First-principles data

the gas-phase addition WOCl4 + HCl → W(OH)Cl5 was studied in transition-state theory with Eckart tunneling on PBE0-D3(BJ)//ωB97X-D3(BJ) (remark: not checked against measurements; may be far slower at low pressure), where its log10(k∞/cm³ molecule⁻¹ s⁻¹) at 100 °C equals -23.8, its log10(k∞/cm³ molecule⁻¹ s⁻¹) at 200 °C equals -21.7, its log10(k∞/cm³ molecule⁻¹ s⁻¹) at 300 °C equals -20.2 and its log10(k∞/cm³ molecule⁻¹ s⁻¹) at 400 °C equals -19.1.

Within transition-state theory with Eckart tunneling on ωB97M-V//ωB97X-D3(BJ), the gas-phase conversion of MoCl4 to MoCl3I via protonolysis by HI with release of HCl (remark: this method missed its lab check on rates) is found to have a log10(k∞/cm³ molecule⁻¹ s⁻¹) at 100 °C of -21.3, a log10(k∞/cm³ molecule⁻¹ s⁻¹) at 200 °C of -19.4, a log10(k∞/cm³ molecule⁻¹ s⁻¹) at 300 °C of -18.2 and a log10(k∞/cm³ molecule⁻¹ s⁻¹) at 400 °C of -17.3.